We ran ωB97M-V//ωB97X-D3(BJ) on gaseous MoHF4⁺ (rearranged, cation of: tetrafluorohydridomolybdenum) (remark: spin-contaminated; lacks the spin-orbit correction) and found that its ground state multiplicity M is 1. When gaseous NbOCl2⁻ (anion of: dichlorooxoniobium) is calculated with ωB97M-V//ωB97X-D3(BJ) (remark: a ground state's spin is unsure), the ground state multiplicity M is 3. We ran ωB97M-V//ωB97X-D3(BJ) on gaseous Co(SiCl3)(CO)3 (name: tricarbonyl(trichlorosilyl)cobalt) and found that its ground state multiplicity M is 1. We ran ωB97M-V//ωB97X-D3(BJ) on gaseous Fe(CO)3(NH3) (name: amminetricarbonyliron) and found that its ground state multiplicity M is 3. When gaseous PdCp(allyl)⁺ (cation of: (allyl)(cyclopentadienyl)palladium) is calculated with ωB97M-V//ωB97X-D3(BJ), the ground state multiplicity M is 2. When gaseous NiH(dmap)⁺ (cation of: (1-dimethylamino-2-propoxo)hydridonickel) is calculated with ωB97M-V//ωB97X-D3(BJ), the ground state multiplicity M is 2. When gaseous InMe(OiPr)⁺ (cation of: isopropoxo(methyl)indium) is calculated with ωB97M-V//ωB97X-D3(BJ), the ground state multiplicity M is 1. We ran ωB97M-V//PBE0-D3(BJ) on gaseous [Ag(Me-amd)]2 (Me-amd: N,N'-dimethylacetamidinato) and found that its electronic ground-state spin multiplicity is 1. When gaseous VCl4 is calculated with ωB97M-V//PBE0-D3(BJ), the electronic ground-state spin multiplicity is 2. When gaseous MoH2Cl⁺ (rearranged, cation of: chlorodihydridomolybdenum) is calculated with ωB97M-V//ωB97X-D3(BJ), the ground state multiplicity M is 5. When gaseous Rh(acac)(cod) (acac: acetylacetonate, cod: 1,5-cyclooctadiene) is calculated with ωB97M-V//PBE0-D3(BJ), the electronic ground-state spin multiplicity is 1. We ran ωB97M-V//ωB97X-D3(BJ) on gaseous TaBr⁻ (anion of: tantalum monobromide) and found that its ground state multiplicity M is 4. When gaseous W(CO)(NH3)⁺ (cation of: ammine(carbonyl)tungsten) is calculated with ωB97M-V//ωB97X-D3(BJ), the ground state multiplicity M is 6. We ran ωB97M-V//ωB97X-D3(BJ) on gaseous Rh(NH2)2⁻ (anion of: diamidorhodium) (remark: a ground state's spin is unsure) and found that its ground state multiplicity M is 3. When gaseous MnCpF⁺ (cation of: (cyclopentadienyl)fluoromanganese) is calculated with ωB97M-V//ωB97X-D3(BJ), the ground state multiplicity M is 5. We ran ωB97M-V//ωB97X-D3(BJ) on gaseous Rh(EtCp)(CO) (name: carbonyl(ethylcyclopentadienyl)rhodium) (remark: a ground state's spin is unsure) and found that its ground state multiplicity M is 1. We ran ωB97M-V//ωB97X-D3(BJ) on gaseous RhMeF (name: fluoro(methyl)rhodium) and found that its ground state multiplicity M is 2. We ran ωB97M-V//ωB97X-D3(BJ) on gaseous VMe2⁺ (rearranged, cation of: dimethylvanadium) and found that its ground state multiplicity M is 5. When gaseous RhO2⁻ (anion of: rhodium dioxide) is calculated with ωB97M-V//ωB97X-D3(BJ), the ground state multiplicity M is 1. When gaseous Mo(SiH3O)(OH)Br2 is calculated with ωB97M-V//ωB97X-D3(BJ), the multiplicity of the most stable spin state is 3. When gaseous IrMe(CO)2⁺ (cation of: dicarbonyl(methyl)iridium) is calculated with ωB97M-V//ωB97X-D3(BJ), the ground state multiplicity M is 2. We ran ωB97M-V//PBE0-D3(BJ) on gaseous MoCl5(SMe2) and found that its electronic ground-state spin multiplicity is 2. When gaseous MnBr(CO)5⁻ (anion of: bromopentacarbonylmanganese) is calculated with ωB97M-V//ωB97X-D3(BJ), the ground state multiplicity M is 2. We ran ωB97M-V//ωB97X-D3(BJ) on gaseous GaH(OEt)⁻ (anion of: ethoxohydridogallium) and found that its ground state multiplicity M is 1. We ran ωB97M-V//ωB97X-D3(BJ) on gaseous ZrOBr⁻ (anion of: bromooxozirconium) (remark: spin-contaminated) and found that its ground state multiplicity M is 1. When gaseous ReCl4 (name: rhenium tetrachloride) is calculated with ωB97M-V//ωB97X-D3(BJ), the ground state multiplicity M is 4. We ran ωB97M-V//ωB97X-D3(BJ) on gaseous Co(CH3C(O)CHC(CH2)O)(acac) (acac: acetylacetonate) and found that its multiplicity of the most stable spin state is 5. We ran ωB97M-V//PBE0-D3(BJ) on gaseous Ga(OH)2 and found that its electronic ground-state spin multiplicity is 2. When gaseous ZrF(NH2)⁺ (cation of: amidofluorozirconium) is calculated with ωB97M-V//ωB97X-D3(BJ), the ground state multiplicity M is 2. We ran ωB97M-V//ωB97X-D3(BJ) on gaseous Mo(NH3)⁻ (anion of: amminemolybdenum) (remark: the ion is at best metastable) and found that its ground state multiplicity M is 6. We ran ωB97M-V//PBE0-D3(BJ) on gaseous IrHF5 and found that its electronic ground-state spin multiplicity is 4. We ran ωB97M-V//ωB97X-D3(BJ) on gaseous TaHF⁺ (cation of: fluorohydridotantalum) and found that its ground state multiplicity M is 3.